DFT results

compound; system; theory; remark; result
(001) facet of monoclinic-phase HfO2, fluorinated to 7.6 bridging F per nm²; C atom (bonded to 2 O) of intact adsorbed CO2, coverage 0.95 per nm²; HSE06 ΔSCF on r²SCAN+rVV10 geometries; "not checked against measurements; one of several forms of this termination; the surface is metastable, as it has a lower form; less sure, as electrons probably drifted into a level that the hole pulls down"; ΔBE(C 1s) vs. gas-phase CO2 (reference C bonded to 2 O) -0.29 eV
silanol-terminated SiO2 (α-cristobalite, (101) face) with 4.9 single ≡Si–OH sites per nm²; "C atom (in C5H14InO; bonded to 3 H and In; one of 2 alike) of reacted InMe2(OiPr) (turned into C5H14InO (with H from the slab, on O)), coverage 0.61 per nm²"; r²SCAN ΔSCF on r²SCAN+rVV10 geometries; "not checked against measurements; other products may be lower"; "core-level C 1s binding-energy shift (relative to C bonded to 3 H and In in gaseous InMe2(OiPr)) -0.27 eV; initial-state part of the C 1s shift (relative to C bonded to 3 H and In in gaseous InMe2(OiPr)) 0.34 eV"
monoclinic ZrO2(-111) hydroxylated to 4.5 bridged OH groups/nm²; C atom (bonded to 3 H and C) of intact adsorbed BuPO3H2, coverage 0.75 per nm²; PBEsol ΔSCF on r²SCAN+rVV10 geometries; "not checked against measurements; at best metastable, as a reacted form is lower"; core-level C 1s binding-energy shift (relative to C bonded to 3 H and C in gaseous BuPO3H2) -0.56 eV
clean α-Al2O3(0001); "C atom (in C11H10Co2O5; bonded to 2 C and 2 Co) of the adsorbed product of the step CCTBA → CO* + C11H10Co2O5* (CCTBA dissociates at its Co-C bond), coverage 0.73 per nm²"; r²SCAN ΔSCF on r²SCAN+rVV10 geometries; "not checked against measurements; the product may have lower forms"; "core-level C 1s binding-energy shift (relative to C bonded to 2 C and 2 Co in gaseous CCTBA) -0.68 eV; initial-state part of the C 1s shift (relative to C bonded to 2 C and 2 Co in gaseous CCTBA) 0.12 eV; final-state (screening) part of the C 1s shift (relative to C bonded to 2 C and 2 Co in gaseous CCTBA) -0.80 eV"
β-Si3N4(0001) with 6.0 OH and 6.0 NH per nm²; "C atom (in C3H9Si; bonded to 3 H and Si; one of 3 alike) of the adsorbed product of the step O-H* + SiMe3(NMe2) → O-SiMe3* + HNMe2, coverage 0.67 per nm²"; r²SCAN ΔSCF on r²SCAN+rVV10 geometries; "not checked against measurements; the surface is metastable, as it has a lower form; the product may have lower forms"; ΔBE(C 1s) vs. C bonded to 3 H and 1 Si in Me3SiNMe2(g) -0.02 eV
SiO2 on 4H-SiC(0001) and (000-1); "C atom (bonded to 3 Si at 1.79 to 1.80 Å; 2.0 Å from the defect's centre; 5.9 Å into the 4H-SiC from the interface at the C face (000-1) of 4H-SiC) at a Si vacancy (charge -2; spin moment 2 μB; 3.8 Å into the 4H-SiC from the interface at the C face (000-1) of 4H-SiC) in a stack"; HSE06 ΔSCF; "atoms' shifts narrowly missed their lab check; one small model of the interface; the mean of any spin-split line"; E_B(C 1s, with defect) − E_B(C 1s, same atom without defect) -2.62 eV
adsorbate-free Cu(111); "C atom (bonded to 3 H and N; one of 2 alike) of intact adsorbed Me2NNH2, coverage 1.14 per nm²"; r²SCAN ΔSCF on r²SCAN+rVV10 geometries; "not checked against measurements; the hole is probably overscreened in this small cell"; "core-level C 1s binding-energy shift (relative to C bonded to 3 H and N in gaseous Me2NNH2, a mean over 2 such atoms, after adding the adsorbate-free surface's work function) -0.15 eV; final-state (screening) part of the C 1s shift (relative to C bonded to 3 H and N in gaseous Me2NNH2, a mean over 2 such atoms, after adding the adsorbate-free surface's work function) -2.24 eV"
(2×2)-O/Ru(0001) (0.25 ML, hcp hollow); "C atom (bonded to 3 H and N; C-N 1.46 Å) of intact adsorbed SiH2(NMe2)2, coverage 0.99 per nm²"; PBEsol ΔSCF on r²SCAN+rVV10 geometries; "not checked against measurements; at best metastable, as a reacted form is lower; a bond of the surface opens"; core-level C 1s binding-energy shift (relative to C bonded to 3 H and N in gaseous SiH2(NMe2)2, after adding the adsorbate-free surface's work function) -0.89 eV
4H-CSi; As-Ge pair (As_Si–Ge_Si), 4H polytype, charge +1, on the Si site with 4 C at 1.88 to 1.89 Å and the Si site with 4 C at 1.89 to 1.90 Å, atom: C with 2 Si at 1.89 Å, 1 As at 1.91 Å and 1 Ge at 1.98 Å, 1.9 Å from the defect; HSE06 ΔSCF on r²SCAN geometries; such values missed their lab check; "ΔE_B(C 1s) relative to the same site in the perfect lattice 1.16 eV; C 1s BE shift referenced to the mean over C sites in the pristine host 1.13 eV"